First-principles data

Cu (111)/MgO (001)
functional: r2SCAN+rVV10
spacing: 2.55 Å

Cr (110)/Si-ended La2SiO5 (010)
functional: r2SCAN+rVV10
remark: the interface didn't stay intact
spacing: 1.26 Å

Al (111)/ε-TaN-structured TaN (10−11)
functional: r2SCAN+rVV10
spacing: 1.49 Å

CuAu (101)/LiCl (110)
functional: r2SCAN+rVV10
spacing: 2.65 Å